r²SCAN+rVV10 run on CuAlSe2(101)/Cu3TaTe4(110) interface finished: interfacial work of separation = 0.60 J m⁻², minimum distance across the interface d_min = 2.28 Å, dipole-induced potential shift at the interface = 0.88 eV
r²SCAN+rVV10 with HSE06 band edges run on P-3m1 Ag2F(01-11) on Fm-3m NaH(100) (remark: this method failed a lab check: a barrier's change between two metals on one substrate) finished: electron Schottky barrier = 2.84 eV, hole Schottky barrier = 2.05 eV
r²SCAN+rVV10 run on Nb(110) on a tetragonal zirconia-type ZrO2(001) substrate (remark: this method failed a lab check: a work of adhesion's change between two substrates) finished: interfacial work of separation = 2.57 J m⁻², adhesion work (no more than twice the surface energy of the metal) = 2.57 J m⁻², θ_c = 88 degrees
r²SCAN+rVV10 run on LaNi2(110)/Zn2SiO4(11-20) interface (remark: this method failed a lab check: work of separation) finished: interfacial work of separation = 2.48 J m⁻²